First-principles data

With WC, we obtain for the (100) surface of SrMg2In6 (space group Immm) (4.4 Å film) (remark: doubtful: it includes the strain energy of another functional's geometry) a specific surface energy of 0.67 J m⁻².
With GGA-PBEsol, we obtain for the (010) surface of Sc2HfPd3Ge3 (space group Amm2) (5.8 Å film) a specific surface energy of 1.92 J m⁻².
Calculations on the (100) face of Al2S3 (space group C2/m) (7.4 Å film) with rev-vdW-DF2 (remark: doubtful: it includes the strain energy of another functional's geometry) yield a specific surface energy of 0.34 J m⁻².
With DFT-LDA, we obtain for the (100) face of Hg4CdSe3Te2 (space group Imm2) (8.9 Å film) (remark: doubtful: it includes the strain energy of another functional's geometry) a specific surface energy of 0.35 J m⁻².
Calculations on the (100) face of CoUP2 (space group P4/nmm) (7.3 Å film) with SevenNet-0 (machine-learned potential) yield a specific surface energy of 1.28 J m⁻².
With vdW-DF2, we obtain for the (101) face of Au2Ti (space group I4/mmm) (15.8 Å film) (remark: doubtful: it includes the strain energy of another functional's geometry) a specific surface energy of 1.44 J m⁻².
Calculations on the (100) face of ZnCdS2 (space group Pmn21) (7.9 Å film) with r2SCAN+D3(BJ)+SOC (remark: doubtful: it includes the strain energy of another functional's geometry) yield a specific surface energy of 0.54 J m⁻².
With HISS, we obtain for the (11-20) face of Al3Cu2Rh (space group P-3m1) (4.2 Å film) (remark: doubtful: it includes the strain energy of another functional's geometry) a specific surface energy of 1.50 J m⁻².
With OFR2, we obtain for the (10-10) face of Ga2AgPd2Sc (space group P-3m1) (7.6 Å film) (remark: doubtful: it includes the strain energy of another functional's geometry) a specific surface energy of 1.46 J m⁻².
Calculations on the (11-20) face of SnGeSiO6 (space group P312) (9.6 Å film) with DFT-LDA (remark: doubtful: it includes the strain energy of another functional's geometry) yield a specific surface energy of 1.80 J m⁻².
With r2SCAN meta-GGA, we obtain for the (110) surface of TiPtAu (space group P4/nmm) (9.5 Å film) a specific surface energy of 1.54 J m⁻².
With WC, we obtain for the (100) face of GaRhLa (space group P4/nmm) (8.6 Å film) (remark: doubtful: it includes the strain energy of another functional's geometry) a specific surface energy of 1.19 J m⁻².